Computed values

We ran DFT (PBE) on zirconium titanate (ZrTiO4) (space group P-4m2) (remark: doubtful) and found that its directionally averaged hole effective mass (harmonic mean) is 1.629 m₀.
When Mg2GeSiO6 (space group Cc) (-2.4% biaxial strain in the (010) plane) is calculated with HSE06@PBE, the computed Eg^dir is 5.433 eV.
We ran MS2 on TlGeI3 (space group R3m) (at the lattice parameters of CsGeI3) and found that its computed Eg^dir is 0.860 eV.
We ran DFT (r2SCAN) on barium dititanate (BaTi2O5) (space group C2/m) (-3% equibiaxial strain in (001)) and found that its directionally averaged hole effective mass (harmonic mean) is 5.550 m₀.
When KScHf2O6 (space group Amm2) (at 10 GPa) is calculated with GLLB-SC, the computed band gap is 6.48 eV.
When InGaPSb (space group Pmm2) (+2.4% biaxial strain in the (100) plane) is calculated with DFT (PBEsol), the ΔE vs. the undeformed cell is 11.33 meV per atom and the ⟨σ∥⟩ (tension positive) is 2.625 GPa.
We ran DFT (LDA) on Ge2V2Te5 (space group P-3m1) (remark: doubtful: it includes the strain energy of another functional's geometry) and found that its formation energy per atom is -0.03 eV atom⁻¹.
When orthorhombic silicon disulfide is calculated with PBE+D3(BJ), the static εr is 5.5.